Calculated properties

AlN, Al-site Tc (TcAl), in its lowest form at each charge by HSE06 hybrid DFT (remark: not checked against measurements) -> E_f(strained) − E_f(unstrained) for q = +2 at E_F = E_VBM, hydrostatic ΔV/V_0 = -1.5% 89 meV, E_f(strained) − E_f(unstrained) for q = +2 at E_F = E_VBM, hydrostatic ΔV/V_0 = +1.5% -87 meV, formation energy at -2% (001) biaxial strain relative to the unstrained crystal, charge state +2, Fermi level at the valence band maximum -90 meV, formation energy at +2% (001) biaxial strain relative to the unstrained crystal, charge state +2, Fermi level at the valence band maximum 84 meV, change in defect formation energy at -1% strain under uniaxial stress along [100] for charge state +2, most favorable orientation, Fermi level at the VBM -25 meV, change in defect formation energy at +1% strain under uniaxial stress along [100] for charge state +2, most favorable orientation, Fermi level at the VBM 19 meV
Si–N bond cleavage by F⁻ in the silicon nitride cluster model Si(OH)₃-NH₂ in aqueous solution, 1 further explicit water, etchant at 1 mol/L, associative path by LC-ωPBE-D3(BJ)/SMD//B3LYP-D4 (remark: this method missed its lab check; with so few waters the separated reactants lie too high, so the etchant seems too reactive; ωB97M-V's Si-N barriers are far below those from measured etch rates) -> Gibbs energy of activation at 25 °C taken as the largest increase from the reactants or any preceding minimum 25.1 kJ/mol, log10 of the per-bond transition state theory rate in s⁻¹ at 25 °C in 1 M etchant 8.4
reaction [GeF₅(OH)]²⁻ + HF ⇌ [GeF₆]²⁻ + H₂O in aqueous solution by DLPNO-CCSD(T)/CBS//B3LYP-D4 plus ωB97M-V/SMD solvation with no outer waters (remark: not checked against measurements, and ωB97M-V/SMD's mean absolute error on binding constants is 8.1 log units) -> logarithm of the equilibrium constant (log_10 K) at 25 °C 8.2
gas-phase dissociation Mo(NtBu)2Me → Mo(NtBu)2 + CH3 by B2GP-PLYP-D3(BJ)//ωB97X-D3(BJ) (remark: not checked against measurements; a ground state's spin is unsure) -> dissociation energy at 0 K 3.05 eV
gas-phase reaction Ni(dmamp)2 + HF → NiF(dmamp) + Hdmamp, dmamp: 1-dimethylamino-2-methyl-2-propoxo by ωB97M-V//PBE0-D3(BJ) (remark: not checked against measurements; a ground state's spin is unsure) -> enthalpy of reaction at 298 K 52.9 kJ/mol, Gibbs free energy of reaction at 298 K and 1 bar 21 kJ/mol, Gibbs free energy of reaction at 500 K and 1 bar 1 kJ/mol, Gibbs free energy of reaction at 700 K and 1 bar -19 kJ/mol
the reaction NiCp(NO)* → Ni(Cp)* + NO* on Ni-terminated δ-Ni2Si(100) (axes b < a < c) by harmonic transition-state theory on RPBE//rev-vdW-DF2 -> log10(k_1/s⁻¹), forward step, T = 200 °C 9.4, log10(k_1/s⁻¹), forward step, T = 300 °C 10.2, log10(k_1/s⁻¹), forward step, T = 400 °C 10.8, log10 of the backward rate constant in site⁻¹ s⁻¹ at 300 °C and unit coverages 7.7, log₁₀ of the surface reaction probability per collision from the gas phase at 300 °C 0.0
TiTaN2 (I41/amd), Ru migration by the interstitial mechanism, an ordered alloy by PBEsol on r2SCAN geometries (remark: not checked against measurements) -> migration energy along [010] 0.69 eV, E_m (3D) 0.76 eV, transition-state solution energy of Ru, highest saddle, vs. elemental bulk Ru 9.11 eV
ZnO, O-site F (FO), charge +1, no free-carrier scattering, 1e20 defects/cm³, averaged over directions by HSE06 (partly with r2SCAN force constants) + T-matrix and Boltzmann transport (remark: the same calculation in r2SCAN missed its lab check on dopants that give free carriers; the defect's scattering is probably a little low) -> phonon heat conductivity at a temperature of 200 K 71.7 W/mK, phonon heat conductivity at a temperature of 400 K 32.0 W/mK, phonon heat conductivity at a temperature of 600 K 19.9 W/mK
aqueous B-O scission with H₃PO₄ as the etching species (B(OH)₂-OB(OH)₂ cluster for B₂O₃), 3 further explicit waters, etchant at 1 mol/L, associative path by LC-ωPBE-D3(BJ)/SMD//B3LYP-D4 (remark: this method missed its lab check) -> Gibbs energy of activation at 25 °C taken as the largest increase from the reactants or any preceding minimum 49.2 kJ/mol, log10 of the per-bond transition state theory rate in s⁻¹ at 25 °C in 1 M etchant 4.2
vacant O site near the boundary between non-crystalline Al₂O₃ and non-crystalline SiO₂, 0.5 Å into the amorphous SiO2 from interface 1, at a site bonded to 1 Al + 1 Si by HSE06 hybrid DFT (remark: one site in one model) -> net spin polarization N↑ − N↓ in charge state +1 1 μ_B, shortest Si-Al distance across the vacancy in charge state +1 3.23 Å, maximum on-site spin moment from Hirshfeld partitioning, on Si, charge state +1 0.52 μ_B
amorphous InGaZnO₄ (a-InGaZnO₄), O atom (bonded to 2 In and 1 Zn; 2.97 Å from the defect) at an O vacancy holding two H (charge +2; as one H on metal and a hydroxyl; the missing O was bonded to 2 In, 1 Ga and 1 Zn; nearest metals In at 2.0 Å, Zn at 2.1 Å, Ga at 2.3 Å, In at 2.8 Å and Zn at 3.2 Å) by r2SCAN meta-GGA (remark: such values missed their lab check; a learned potential made the glass) -> ¹⁷O quadrupolar coupling constant C_Q 5.53 MHz, η (EFG) 0.51
ruthenium vacancy defect in the amorphous phase of Ru₈₀P₂₀, mean over sites by PBEsol on r2SCAN geometries (remark: not checked against measurements; a learned potential made the glass; sites were chosen for an easy hop of the host's atom) -> E_f (vs. bulk Ru) 1.68 eV
gas-phase DEA reaction BF(NH₂)₂ + e⁻ → B(NH₂)₂ + F⁻ by B2GP-PLYP-D3(BJ)//ωB97X-D3(BJ) (remark: not checked against measurements) -> thermochemical threshold E_th(0 K) 3.81 eV
baddeleyite-type HfO₂, interstitial Mo (Moᵢ), charge -1, spin 1/2, about C1 symmetry, nucleus: Hf with 7 O at 2.04 to 2.25 Å, 5.28 Å from the atom with the most spin by r2SCAN on HSE06 geometries -> spin density integrated over the atom's Voronoi cell 0.007 electrons
4H-SiC (P63mc), Al on C's site, 4H polytype, hexagonal (h) C site, charge -1, no free-carrier scattering, 1e20 defects/cm³ by HSE06 (partly with r2SCAN force constants) + T-matrix and Boltzmann transport (remark: the same calculation in r2SCAN missed its lab check on dopants that give free carriers; the defect's scattering is probably a little low; from a small supercell, whose images affect the defect strongly) -> avg. phonon-defect scattering rate (ΔIFC only, f = 2 THz) 0.29 ns⁻¹, avg. phonon-defect scattering rate (ΔIFC only, f = 3 THz) 1.6 ns⁻¹, avg. phonon-defect scattering rate (ΔIFC only, f = 4 THz) 5.7 ns⁻¹, avg. phonon-defect scattering rate (ΔIFC only, f = 6 THz) 86 ns⁻¹, avg. phonon-defect scattering rate (ΔIFC only, f = 8 THz) 200 ns⁻¹, avg. phonon-defect scattering rate (ΔIFC only, f = 12 THz) 130 ns⁻¹
N vacancy close to the Si(001)/Si₃N₄ interface, 4.3 Å into the amorphous Si3N4 from interface 2, at a site bonded to 3 Si by HISS (remark: one site in one model; shallow levels aren't counted) -> charge state of lowest formation energy with E_F at the silicon valence band edge 1 e, most stable charge state for a Fermi level at the Si conduction-band edge 0.00 e